Computed values

Ag2Al5 [C2/m, no. 12] / GGA-PBEsol / mean distance from the Al site to its 12 nearest neighbours 2.846 Å
PtCoAl [C2/m] / GGA-PBEsol / mean distance from the Al site to its 12 nearest neighbours 2.648 Å
TiPtAl2 [P2_1/m, no. 11] / r²SCAN / mean distance from the Al site to its 12 nearest neighbours 2.779 Å
CaAl2Sb [P4/mmm, no. 123], on the lattice of CaIn2Sb / r²SCAN / mean distance from the Al site to its 12 nearest neighbours 3.388 Å